First-principles data

[hybrid DFT (HSE06)] diamond cubic Si (space group Fd-3m), interstitial N, charge 0, spin 1/2, about Cs symmetry, nucleus: Si with 1 N at 1.78 Å and 4 Si at 2.33 to 2.65 Å, 2.65 Å from the atom with the most spin (remark: rough, as it's sensitive to the k-mesh; the isotropic part lacks core polarization): isotropic hyperfine constant a(²⁹Si) = -15.2 MHz, ²⁹Si anisotropic hyperfine parameter b (with A∥ = a + 2b) = -1.76 MHz